Computed values

(000-1) face of 4H-SiC with one hydrogen atom bonded to every surface carbon atom, etch step (*Si)3CH + HCl(g) → (*Si)3CCl + H2(g) (HCl replacing H), 0.98 nm² surface cell by r²SCAN+rVV10 (remark: on the hexagonally stacked one of this polytype's two terraces) -> interatomic distance between the newly bonded C and Cl atoms in the product 1.84 Å